According to revPBE, hafnium orthosilicate (HfSiO<sub>4</sub>) [#65] has a computed E<sub>g</sub> of 2.03 eV. When HfSiO4 (amorphous) is measured, the band gap is 6.0 eV. According to AM05, cubic barium titanium oxide [#221] (optimization started from an orthorhombic Pmmm cell) (remark: doubtful: it includes the strain energy of another functional's geometry) has a total energy with respect to the Pm-3m structure of 0.04 meV per atom.